Calculated properties

| Crystal | Symmetry | Case | Theory | Remark | Static dielectric constant ε0 |
|---|---|---|---|---|---|
| Li3MoO3F3 | R3, no. 146 | - | GGA-PBEsol | - | 10.5 |
| B6Sb5P | P31m, no. 157 | under +4.5% shear between [11-20] and [0001] | GGA-PBEsol | doubtful | 11.9 |
| ordered AlP0.4As0.6 | I-4m2, no. 119 | pressure: 3 GPa | GGA-PBEsol | - | 10.9 |
| chalcopyrite MgSiP2 | I-42d | -1% uniaxial strain along [110] | GGA-PBEsol | doubtful | 11.3 |
| AuAlSe2 | P2/c | - | GGA-PBEsol | doubtful | 15.3 |
| Sr4ZnCdAs4 | Cm, no. 8 | lattice fixed to that of Ca4ZnCdAs4 | GGA-PBEsol | doubtful | 15.7 |
| BeCd3S4 | P-43m, no. 215 | under biaxial strain of +1% in the (001) plane | GGA-PBEsol | - | 9.5 |
| NbSbP2O10 | P4mm, no. 99 | - | GGA-PBEsol | - | 12.2 |